Simulation summary

Calculations on the reaction Ru(chd)(CO)3* → Ru(chd)(CO)2* + CO* on Ru(0001) (chd: 1,3-cyclohexadiene) with rev-vdW-DF2 (remark: this method missed its lab check) yield a forward activation barrier from the adsorbed reactant of 0.20 eV and an ETS − E(gas-phase reactant) of -3.53 eV.
Calculations on C6* chain scission to CCCC* and C2* over Al-terminated RuAl(100) (chain-C6: a chain of bare carbon atoms) with r2SCAN+rVV10//rev-vdW-DF2 (remark: the same calculation in rev-vdW-DF2 missed its lab check) yield a forward activation barrier from the adsorbed reactant of 1.30 eV.